When HgZnSeTe in R3m is calculated with SOGGA, the theoretical energy gap between occupied and unoccupied states is 0.000 eV.

We ran r2SCAN+rVV10+SOC on Pb substituting for P in skutterudite IrP3 in Im-3 (1 in 24) and found that its theoretical energy gap between occupied and unoccupied states is 0.000 eV.

We ran vdW-DF2 on a V(Ge)⁰ center (site 3 of 3) in ordered Sn0.1Ge0.3Si0.6 in Imm2 (cell size N_atoms = 30) (remark: doubtful: a label or description may not fit the structure that was computed) and found that its theoretical energy gap between occupied and unoccupied states is 0.000 eV.

When a Sr(Sn)⁰ center in Sn2Sr6O in P21/c (cell size N_atoms = 36) is calculated with hybrid DFT (HSE06) (remark: doubtful: the moment doesn't fit the electron count, so bands are partly filled on this k-mesh), the theoretical energy gap between occupied and unoccupied states is 0.000 eV, the net spin magnetic moment per cell is 3.5 μ_B and the maximum atom-resolved spin moment is 0.491 μ_B.

When a P(Al)⁰ center (site 1 of 4) in Al4In2PSb5 in P1 (cell size N_atoms = 24) is calculated with DFT (r2SCAN), the theoretical energy gap between occupied and unoccupied states is 0.000 eV.

We ran hybrid DFT (HSE06) on AlIn5P5Sb in P3m1 and found that its theoretical energy gap between occupied and unoccupied states is 0.032 eV.

We ran DFT (PBEsol) on a Ge(As) center (site 1 of 4) in In4CdAs4Se in R3m (substitution level 1/16) (remark: doubtful: the moment doesn't fit the electron count, so bands are partly filled on this k-mesh) and found that its theoretical energy gap between occupied and unoccupied states is 0.000 eV.

When a neutral Hf vacancy (site 1 of 2) in Hf3PtSe8 in C2/m (36-atom cell) is calculated with rVV10, the theoretical energy gap between occupied and unoccupied states is 0.127 eV.

We ran hybrid DFT (HSE06) on a V(Ge)⁰ center (site 2 of 2) in GeSi5 in R3 (cell size N_atoms = 48) and found that its theoretical energy gap between occupied and unoccupied states is 0.000 eV.

We ran sX-LDA on ordered In0.875Ga0.125As in I-4m2 and found that its theoretical energy gap between occupied and unoccupied states is 0.060 eV.

We ran r2SCAN50 on a Bi(Te) center (site 3 of 3) in Ag2BaSiSTe3 in P1 (8.33% Bi substitution) and found that its theoretical energy gap between occupied and unoccupied states is 2.706 eV, its net spin magnetic moment per cell is 1 μ_B and its maximum atom-resolved spin moment is 0.292 μ_B.

When an In(As)⁰ center (site 3 of 5) in ordered In0.8Ga0.2As in Cm (cell size N_atoms = 30) is calculated with hybrid DFT (HSE06), the theoretical energy gap between occupied and unoccupied states is 0.000 eV.

We ran BEEF-vdW on P substituting for Se (next to 1 Ag, 2 Al and 1 Sn) in AgAlSnSe4 in Imma (1 in 16) and found that its theoretical energy gap between occupied and unoccupied states is 0.000 eV.

When a V(In)⁰ center (site 4 of 7) in AlIn7PAs7 in Pmm2 (cell size N_atoms = 32) is calculated with vdW-DF2, the theoretical energy gap between occupied and unoccupied states is 0.000 eV.

We ran DFT (LDA) on a C(O) center in Ca3SiO in Imma (substitution level 1/6) (remark: doubtful: the moment doesn't fit the electron count, so bands are partly filled on this k-mesh) and found that its theoretical energy gap between occupied and unoccupied states is 0.000 eV.

When a V(As)⁰ center in Cs2AsTe3 in P21/c (cell size N_atoms = 24) is calculated with GW (G0W0@r2SCAN), the theoretical energy gap between occupied and unoccupied states is 1.095 eV.

We ran HSE06+D3(BJ) on a neutral Br interstitial in ZrSe2Br2 in P-1 (30-atom cell) and found that its theoretical energy gap between occupied and unoccupied states is 0.770 eV, its net spin magnetic moment per cell is 1 μ_B and its maximum atom-resolved spin moment is 0.310 μ_B.

When ULi3O4 in I4/mmm is calculated with r2SCAN0, the theoretical energy gap between occupied and unoccupied states is 4.790 eV and the maximum atom-resolved spin moment is 1.098 μ_B.

We ran hybrid DFT (HSE06) on Zn2Ta3N in P4132 and found that its theoretical energy gap between occupied and unoccupied states is 0.000 eV.

We ran DFT (LDA) on In5As3S3 in Pm and found that its theoretical energy gap between occupied and unoccupied states is 0.096 eV.

We ran rVV10 on a V(Bi)⁰ center (next to 3 Se and 3 Te) in Bi2Sb4Se3Te6 in P3m1 (cell size N_atoms = 45) and found that its theoretical energy gap between occupied and unoccupied states is 0.000 eV.

When an Al(Zn) center in ordered Hg0.6Zn0.4Te in F222 (substitution level 1/6) is calculated with DFT (r2SCAN), the theoretical energy gap between occupied and unoccupied states is 0.000 eV.

We ran r2SCAN+D3(BJ) on a V(P)⁰ center (next to 4 Ga) in ordered Ga0.75Al0.25P in I212121 (cell size N_atoms = 32) and found that its theoretical energy gap between occupied and unoccupied states is 0.000 eV.

We ran hybrid DFT (HSE06) on a F(i)⁰ center in HfCu3Cs2F12 in R-3m (cell size N_atoms = 36) (remark: not the ground state) and found that its theoretical energy gap between occupied and unoccupied states is 0.073 eV, its net spin magnetic moment per cell is 7 μ_B and its maximum atom-resolved spin moment is 1.121 μ_B.

When a V(Cd)⁰ center (site 4 of 4) in Hg2Cd4Se5Te in Cm (cell size N_atoms = 36) is calculated with DFT (PBEsol), the theoretical energy gap between occupied and unoccupied states is 0.000 eV.

We ran DFT (LDA) on a Co(Hg) center in HgCu2SiS4 in Pmn21 (substitution level 1/4) and found that its theoretical energy gap between occupied and unoccupied states is 0.133 eV.

When a Mg(Ge) center (4-fold site) in monoclinic CaGe2O5 (12.5% Mg substitution) is calculated with HSEsol, the theoretical energy gap between occupied and unoccupied states is 2.267 eV, the net spin magnetic moment per cell is 2 μ_B and the maximum atom-resolved spin moment is 0.552 μ_B.

We ran hybrid DFT (HSE06) on an In(P)⁰ center in GaIn5P4Sb2 in C222 (cell size N_atoms = 24) and found that its theoretical energy gap between occupied and unoccupied states is 0.000 eV.

We ran HISS on PdTl2FBr3 in Amm2 and found that its theoretical energy gap between occupied and unoccupied states is 2.068 eV.

When an Au(Cd) center (site 1 of 4) in Zn2Cd4S5Se in P3m1 (substitution level 1/12) is calculated with MN12-SX, the theoretical energy gap between occupied and unoccupied states is 0.000 eV.

We ran hybrid DFT (HSE06) on a S(B) center (6-fold site) in magnesium tetraboride in Pnma (substitution level 1/32) and found that its theoretical energy gap between occupied and unoccupied states is 0.000 eV.

When a Se(Cl) center (site 1 of 2) in GaCuCl2I2 in P1 (substitution level 1/12) is calculated with DD-r2SCANH, the theoretical energy gap between occupied and unoccupied states is 2.810 eV, the net spin magnetic moment per cell is 1 μ_B and the maximum atom-resolved spin moment is 0.441 μ_B.